Simulation summary

MACE-MPA-0 (machine-learned potential) run on Nb2WCo5 (space group No. 44) finished: formation enthalpy = -0.03 eV per atom
HSE run on Sr5Ag (space group P4/mmm) finished: bulk modulus K = 14 GPa